Calculated properties

formula  symmetry  system  method  remark  result
C$_{3}$Nb$_{2}$Ti$_{2}$  C2/m  -  DFT (r2SCAN)  -  √⟨u²⟩ per Cartesian component for Ti at 298 K 0.053 Å; √⟨u²⟩ per Cartesian component for Nb at 298 K 0.051 Å; √⟨u²⟩ per Cartesian component for C at 298 K 0.060 Å
Pt3Si  Pnma  -  DFT (r2SCAN)  without LO-TO splitting  ω$_{max}$(Γ) 399 cm^-1
MnRh2O4  Fd-3m  at 600 K  r²SCAN+U  -  median mean free path of heat-carrying phonons 59 nm; median group speed of heat-conducting phonon modes 3.1 km s⁻¹; median phonon scattering time for heat-carrying modes 16 ps
Heusler AlPd$_{2}$Sc  -  -  DFT (r2SCAN)  -  λ$_{e}$-ph 0.51; proportion of the total e-ph coupling strength λ carried by the three lowest-lying branches 67 %; superconducting critical temperature T$_{c}$ 0.80 K; T$_{c}$^aniso 1.1 K; McMillan superconducting critical temperature 0.93 K; Allen–Dynes T$_{c}$ 0.95 K
chalcopyrite MgSiAs2  I-42d  -  DFT (r2SCAN)  -  Fröhlich coupling constant α for electrons 0.236; polaron binding energy for electrons 10 meV; electron polaron effective mass 0.37 m0; Fröhlich polaron coupling constant for holes 0.233; binding energy of the hole polaron 10 meV; polaron mass for holes 0.32 m0
Ba$_{4}$Nb$_{3}$O$_{12}$  P6$_{3}$mc  -  DFT (r2SCAN)  has imaginary modes; may be too low, without LO-TO splitting  ω$_{max}$ 821 cm^-1
half-Heusler GaLiSi  -  holes in the valence band  r²SCAN with spin–orbit coupling  The undoped crystal's own electrons and holes change the coefficient by 10 μV/K or more up to 10¹⁹ per cm³ at 600 K and up to 10²⁰ at 900 K, and the second set's often at heavier doping and lower temperature too. Those values hang on the gap, and on giving electrons and holes the same relaxation time. r2SCAN usually makes a gap too narrow. HSE06 gives these bands a gap of 0.54 eV  peak τ-scaled power factor σS²/τ at 300 K 16 ×10¹⁰ W/(m K² s); peak τ-scaled power factor σS²/τ at 600 K 43 ×10¹⁰ W/(m K² s); peak τ-scaled power factor σS²/τ at 900 K 72 ×10¹⁰ W/(m K² s)
AsKSn  P6$_{3}$mc  -  hybrid DFT (HSE06)  -  ε$_{∞}$ 8.68; refractive index n 2.95; refractive index anisotropy (Δn) 0.687; below-gap reflectance 0.243; electronic polarizability α$_{e}$ 16.0 Å³ per formula unit
RbTl2Zn2F7  I4/mmm  -  DFT (r2SCAN)  -  ω$_{max}$ 488 cm^-1; highest LO phonon frequency at Γ 434 cm^-1
copper indium selenide (CuInSe$_{2}$)  I$\bar{4}$2m  calculated at 300 K  r²SCAN+rVV10  -  phonon thermal conductivity in the a direction inside one 100 nm grain 2.2 W/(m·K); b-axis lattice thermal conductivity of a single 100 nm grain 2.2 W/(m·K); lattice contribution to the thermal conductivity along c within one grain of size 100 nm 0.51 W/(m·K)
Ca2PtN2  I4/mmm  -  DFT (r2SCAN)  -  enthalpy of formation -0.86 eV atom⁻¹
As$_{2}$Sr$_{2}$Zn  Cmc2$_{1}$  calculated at 600 K  r²SCAN+rVV10  -  median mean free path of heat-carrying phonons 8.8 nm; median group speed of heat-conducting phonon modes 2.2 km s⁻¹; median phonon scattering time for heat-carrying modes 3.5 ps